crystal, symmetry, case, functional, remark, result
MnO2SSr, P4/mmm, -, GGA-PBEsol, -, "near-Fermi-level density of states (DOS, window half-width ≈ 0.4 eV) 0.321 states/eV per atom; maximum atom-resolved spin moment 2.210 μB"
niobium tungsten molybdenum selenide NbW2MoSe8, Pmm2, -1.5% equibiaxial strain in (010), GFN1-xTB (tight binding), -, "near-Fermi-level density of states (DOS, window half-width ≈ 0.4 eV) 0.312 states/eV per atom; E(ε) − E(0) 4.475 meV atom⁻¹; direction-averaged in-plane stress σ_ip (positive for tension) -2.634 GPa"
InAl2GaP3Sb, P1, -, SevenNet-l3i5 (machine-learned potential), -, lowest Γ-point phonon frequency excluding acoustic modes (imaginary reported as negative) 70.25 cm-1
ScCu2, I4/mmm, "+1.6% biaxial strain in the (001) plane, other dimensions held", GGA-PBE, without LO-TO splitting, highest optical phonon frequency at Γ 242 cm-1
GaInNSb, R3m, "(0001) in-plane biaxial strain of +2.4%, no out-of-plane cell relaxation", GGA-PBE, doubtful, mean carrier speed at the Fermi energy 3.961 10⁵ m/s
indium gallium aluminum arsenide InGa2AlAs4, P-4m2, uniaxial strain ∥ [100]: -3.6%, PW91, -, volume 24.6 A^3/atom
strontium hafnium zirconium nitride Sr2HfZrN4, C2/m, -, GGA-PBEsol, -, volume 14.1 A^3/atom
B3N2P, Cm, -, rev-vdW-DF2, -, direction-averaged hole mass m_h (harmonic mean) 0.405 m_0; G_VRH 103.7 GPa; polycrystalline Young's modulus (Hill) 256.9 GPa; isotropic Poisson ratio (VRH) 0.238; polycrystalline longitudinal sound velocity 10.73 km s⁻¹
intermetallic Mg2Sn, Fm-3m, constrained to the Mg2Pb lattice, vdW-DF-cx, -, "near-Fermi-level density of states (DOS, window half-width ≈ 0.2 eV) 0.071 states/eV per atom"
magnesium zinc chloride MgZnCl4, C2/m, -1.6% equibiaxial strain in (100), PBEsol+D3, -, theoretical smallest direct gap 4.916 eV
manganese selenide MnSe, Cmc2_1, -, r²SCAN, -, total magnetic moment per atom 0.00 μ_B/atom
intermetallic MoFeCo3Cu3, P-4m2, -, GGA-PBEsol, -, formation enthalpy 0.16 eV/atom
intermetallic TiAl, Pmmm, P4/mmm-type ordering, GGA-PBE, -, "near-Fermi-level density of states (DOS, window half-width ≈ 0.4 eV) 0.898 states/eV per atom; E − E(Pmmm ordering) -211.0 meV atom⁻¹"
MgZnO2, Pmc21, -, PET-MAD-S 1.6 (machine-learned potential), -, volume 11.8 A^3/atom
Sr3Ni2Ge4O14, C2, -, PBE+U, -, total magnetic moment per atom 0.09 μ_B/atom
CdO6Si2Zn, R3, -, SevenNet-l3i5 (machine-learned potential), -, volume 10.6 A^3/atom
Mo3Se3Te5W, P3m1, -, GGA-PBE, -, electron band mass 0.69 m_0
Ge3Ir2Ni2Si, Pm, pressure: 8 GPa, PET-OMat-S (machine-learned potential), -, volume 13.8 A^3/atom
Cd4SeTe3, P-43m, -1.5% equibiaxial strain in (111), PBE+D3(BJ), -, theoretical band-gap energy 0.57 eV
Al2B3Sb5, C2, -, TPSS, -, theoretical band-gap energy 0.69 eV
potassium sodium iodide KNaI2, R-3m, +3% equibiaxial strain in (0001), PET-MAD-S 1.6 (machine-learned potential), -, E(ε) − E(0) 4.805 meV atom⁻¹; direction-averaged in-plane stress σ_ip (positive for tension) 0.654 GPa
lithium tantalum oxide Li5TaO5, C2/m, uniaxial strain ∥ [100]: +1.6%, PET-MAD-S 1.6 (machine-learned potential), -, volume 9.8 A^3/atom
GeSi, Imm2, "(001) in-plane biaxial strain of +2%, no out-of-plane cell relaxation", SCAN, -, theoretical smallest direct gap 0.275 eV
CuAu-ordered AlGaN2, -, -1% equibiaxial strain in (001), GGA-PBEsol, -, volume 10.8 A^3/atom